DFT results

hydroxylated h-La₂O₃(0001) (rearranged, surface OH) after OH → Br substitution at 7.5 nm⁻² (1.20 nm² surface cell) was studied in r2SCAN+rVV10 (remark: a rebuilt layer, which a real surface needn't reach; from a provisional projection), where its bond-averaged Br-La ICOHP for added Br atoms with La coordination number 3 equals -1.77 eV and its ICOBI bond index of the Br–La bonds, averaged over added Br with La coordination number 3 equals 0.29.